Calculated properties

At the the mean of r2SCAN and BEEF-vdW level, O2 on -3%-strained Re(0001) at an oxygen coverage of 3/4 ML (remark: a saddle wasn't confirmed) shows a O2 dissociation barrier of 0.35 eV, a O2 dissociative adsorption energy of -5.67 eV and a work function before O2 arrives of 6.61 eV.